{"compound": "monoclinic AsOFCl₂", "space_group": "P2₁/c, #14", "system": "at 2 GPa", "method": "mBJ", "computed minimum direct band gap [eV]": 4.617}
{"compound": "tetragonal Zr₅N₄", "space_group": "I4/m, #87", "method": "PBEsol", "E_form [eV atom⁻¹]": -1.80}
{"compound": "tetragonal Rh₃IrAl₄", "space_group": "P4/mmm, #123", "system": "under biaxial strain of +2% in the (110) plane", "method": "CHGNet 0.3.0 (machine-learned potential)", "cell volume per atom [A^3/atom]": 13.9}
{"compound": "orthorhombic Co₅NiAl₆", "space_group": "Cmmm, #65", "method": "PBEsol", "computed bandgap energy [eV]": 0.00}
{"compound": "trigonal InSiO₃", "space_group": "P3̄1m, #162", "system": "in the InGeO₃ lattice", "method": "PBEsol", "bulk modulus K [GPa]": 85}
{"compound": "Pb2NbIrO6", "space_group": "P4/mmm", "system": "P4/mmm order with 67% unlike pairs", "method": "r2SCAN", "cell volume per atom [A^3/atom]": 13.0}
{"compound": "double perovskite strontium aluminum tantalate", "method": "LDA", "computed minimum direct band gap [eV]": 3.477}
{"compound": "monoclinic Cs₂CdSnTeSe₃", "space_group": "Cm, #8", "system": "in the Cs₂ZnSnTeSe₃ lattice", "method": "optB88-vdW", "computed bandgap energy [eV]": 1.72}